According to HSE06, of the electrons alone, at long wavelengths, rhombohedral perovskite BiAlO3 has a birefringence Δn of 0.050 and an optical index n of 2.258.
At the r²SCAN level, hexagonal Hf6CoAl2 (P-62m, hexagonal) shows a mean atomic volume of 19.4 Å3/atom.
At the r²SCAN level, ZrNiP (P63/mmc) shows a spin polarization of the current (negative for minority spin) of 0.0 %.
According to r²SCAN, triclinic LuNiIrB (P1, triclinic) has a formation energy per atom of -0.70 eV per atom.
According to r2SCAN+rVV10, monoclinic Be2P2S6 (C2/m, monoclinic) has a calculated density of 2.54 g/cc, a decomposition energy (negative if stable) of 141 meV atom⁻¹ and a cohesive energy per atom of 3.82 eV per atom.
According to r²SCAN, tetragonal potassium fluoroborate (P-42_1c, tetragonal) has a formation energy per atom of -3.23 eV per atom. When KBF4 (orthorhombic, Pnma) is measured, the formation enthalpy is -1884.1 kJ/mol (298 K).
According to r²SCAN, monoclinic AgCdVO4 (Cm, monoclinic) has a computed E_g of 1.89 eV.
According to r2SCAN+rVV10, orthorhombic TlZrTe3 (Pmmn, orthorhombic) has a width of the hyperbolic energy window of 0.76 eV, a chroma C* of 2, a CIELAB lightness of 69, a CIELAB a* of -1, a b* color value (+ yellow, − blue) of -2 and a lowest plasma energy E_p over electric-field directions of 0.93 eV.
At the r2SCAN+rVV10 level, tetragonal lanthanum oxytelluride (I4/mmm, tetragonal) (temperature: 300) shows a r2SCAN Boltzmann-transport lattice thermal conductivity κ_l along the best-conducting direction at room temperature of 11.15 W m⁻¹ K⁻¹, a smallest principal value of the lattice thermal conductivity tensor at room temperature from r²SCAN with van der Waals interactions of 4.59 W m⁻¹ K⁻¹, a r2SCAN+rVV10 anisotropy ratio (max/min) of the lattice thermal conductivity at room temperature of 2.4, a Tr(κ_L)/3 of the isotopically pure material at room temperature (BTE, r2SCAN functional) of 9.15 W m⁻¹ K⁻¹, a mean fractional phonon linewidth ⟨Γ/ω⟩ at room temperature from vdW-corrected r²SCAN of 1.4 % and a wave-like tunneling fraction of the lattice thermal conductivity at room temperature from the Boltzmann transport equation with r2SCAN of 1 %.
According to r2SCAN+rVV10, rhombohedral Hf2GeTe2 (R-3m, rhombohedral) has a mean atomic volume of 25.6 Å3/atom.
According to r²SCAN, cubic Ca2NiHg (Fm-3m, cubic) has a calculated density of 6.09 g/cc, a decomposition energy (negative if stable) of 189 meV atom⁻¹, a cohesive energy per atom of 2.50 eV per atom and a DOS at E_F of 0.70 per eV per atom.
At the r2SCAN+rVV10 level, rhombohedral silver antimony sulfide (R-3m, rhombohedral) shows a lowest optic-mode frequency ω_opt,min of 46 cm-1, a highest zone-centre phonon wavenumber with the longitudinal-optical (LO) correction of 255 cm-1 and a frequency of Ag vibrating in phase with its periodic images of 70 cm-1.
At the r2SCAN, of the electrons alone, at long wavelengths level, AgBiCdSe3 (P3m1) shows a birefringence Δn of 0.219 and an optical index n of 4.002.
At the r²SCAN level, Cu2CoRhO4 (P-3m1) shows a mean atomic volume of 10.7 Å3/atom.
According to r²SCAN, tetragonal YPt2Al2 (P4/nmm, tetragonal) has a mean atomic volume of 18.2 Å3/atom.
According to GGA-PBEsol, orthorhombic CaMg5Pd2 (Amm2, orthorhombic) (wavelength: 532, thickness: 10) has a lowest plasma energy E_p over electric-field directions of 4.62 eV, a middle principal plasma frequency normalised by the highest of 0.84, a R at 532 nm of 77 %, a quasi-static Q_LSPR (−ε_1/ε_2) at 532 nm of 1.94, a CIELAB lightness of 91 and a CIELAB a* of -1.
At the r2SCAN+rVV10 level, tetragonal Na3AgBi4 (P4/mmm, tetragonal) shows a mean atomic volume of 26.9 Å3/atom.
At the PBEsol, for the best-conducting or the mean polarisation level, trigonal SrZrWN3 (P3m1, trigonal) (wavelength: 633, thickness: 10) shows a lowest plasmon energy for the electric field along the most conductive direction or averaged over directions of 13.88 eV and a ħω at interband Im ε = 1 (best-conducting or mean polarization) of 0.39 eV.
According to HSE, α-LiFeO2-type lithium indium oxide has a computed smallest direct band-gap energy E_g,dir of 4.10 eV.
According to r²SCAN, cubic Mg2AgGe (Fm-3m, cubic) has a mean atomic volume of 18.4 Å3/atom.
According to r²SCAN, cubic ordered Fe3Ge0.5Si0.5 (Fm-3m, cubic) has a formation energy per atom of -0.14 eV per atom.
According to optB86b-vdW, orthorhombic niobium dioxide chloride (Ama2, orthorhombic) has a formation energy per atom of -2.41 eV per atom.
According to r2SCAN+rVV10, trigonal Cu2AgAu7AlO2 (P3m1, trigonal) has an intraband plasma frequency maximised over crystal directions of 7.89 eV and a range of the plasma energy ħω_p over all directions (highest minus lowest) of 7.22 eV.
According to r2SCAN+rVV10, averaged at 300 K, monoclinic MgSc2Te2I4 (C2/m, monoclinic) has an average hole effective mass of 0.60 m_e.
According to r2SCAN, Reuss's bound at 300 K, Na2Sr2PbO5 (C2) has a bulk modulus (Reuss bound) at room temperature calculated with r²SCAN of 78.3 GPa.
At the rev-vdW-DF2 level, orthorhombic Li2ZnF4 (Cmmm, orthorhombic) shows a formation energy per atom of -2.72 eV per atom.
At the r²SCAN level, Lu3MgPd4 (Im-3m) shows a magnetization M of 0.00 μ_B/atom.
According to r2SCAN, of the electrons alone, at long wavelengths, orthorhombic Li5ReN4 (Pmmn, orthorhombic) has an optical index n of 2.026 and a birefringence Δn of 0.117.
At the r²SCAN level, cubic BaRhP (P2_13, cubic) shows a mean atomic volume of 22.9 Å3/atom.
According to HSE, monoclinic Si2N2IBr (C2, monoclinic) has a computed smallest direct band-gap energy E_g,dir of 4.38 eV.
According to GGA-PBE, BiCuTe2 (P3m1) has a calculated density of 7.24 g/cc, a decomposition energy (negative if stable) of 33 meV atom⁻¹ and a cohesive energy per atom of 2.85 eV per atom.
According to r²SCAN, tetragonal Li2SrSnS4 (I-42m, tetragonal) has a magnetization M of 0.00 μ_B/atom.